Calculated properties

compound, system, theory, remark, nuclear quadrupole coupling constant C_Q of ¹⁷O [MHz], quadrupole asymmetry parameter η
amorphous InGaZnO4 of low density (5.53 g/cm³), "O atom (bonded to 1 In and 3 Zn; 3.38 Å from the defect) at an O vacancy holding one H (charge +1; as H on metal; the missing O was bonded to 2 In and 1 Zn; nearest metals In at 2.1 Å, In at 2.1 Å, Zn at 2.7 Å, Zn at 3.6 Å and Zn at 3.6 Å)", r²SCAN, "such values missed their lab check; a learned potential made the glass; the sign means little, as η is near 1", 2.79, 0.94